{"compound": "orthorhombic Pd₂Pt₂Ni₃", "space_group": "#65", "method": "MACE-MPA-0 (machine-learned potential)", "formation enthalpy [eV atom⁻¹]": 0.0}
{"compound": "Ga3AlAs4", "space_group": "Cm", "method": "LDA", "formation enthalpy [eV atom⁻¹]": -0.4}
{"compound": "monoclinic Ag₂Cu₃CoSn₂", "space_group": "#6", "method": "MS1", "remark": "doubtful: it includes the strain energy of another functional's geometry", "formation enthalpy [eV atom⁻¹]": 0.1}
{"compound": "orthorhombic Ga₂Al₂AsSb₃", "space_group": "#42", "method": "PBEsol+D3(BJ)", "remark": "doubtful: it includes the strain energy of another functional's geometry", "formation enthalpy [eV atom⁻¹]": -0.1}